## tetragonal Ni2Mn(114) (space group I4_1/amd)
r2SCAN results
surface energy: 2.24 J/m²

## hexagonal Mg9Si5(10-13) (space group P6_3/m)
r2SCAN results
work function: 3.46 eV

## AgCdAlTe3 (space group C2221), (100) surface
r2SCAN+rVV10 results
remark: perhaps lowered by a distortion
surface energy: 0.43 J/m²

## orthorhombic VGdO3
r2SCAN results
energy of formation: -3.25 eV per atom

## hexagonal Pd5Ba (space group P6/mmm)
r2SCAN results
bulk modulus: 111 GPa

## orthorhombic V2HfO6 (space group Pbcn)
HSE06 results
energy of formation: -2.92 eV per atom

## HfSiO4 (space group I41/amd)
G0W0 with the Bethe-Salpeter equation (from r2SCAN) results
energy of the lowest direct exciton by G0W0 and the Bethe-Salpeter equation: 7.40 eV
theoretical binding energy of the exciton that the optical gap counts: 1.20 eV

## orthorhombic SnCoSc(201) (space group Pnma)
r2SCAN results
surface energy: 1.44 J/m²

## tetragonal tristrontium aluminate (space group I4/mmm)
r2SCAN+rVV10 results
bulk modulus: 138 GPa

## half-Heusler SnRhTa
r2SCAN results
density: 11.47 g/cm³
energy above competing phases: -109 meV/atom
cohesive energy: 6.03 eV/atom

## Mn2Fe3Al3 (space group Cm)
r2SCAN results
energy of formation: -0.20 eV per atom

## MgCr2S4 (space group Fd-3m)
r2SCAN+rVV10 results
density: 3.26 g/cm³
energy above competing phases: -11 meV/atom
cohesive energy: 4.34 eV/atom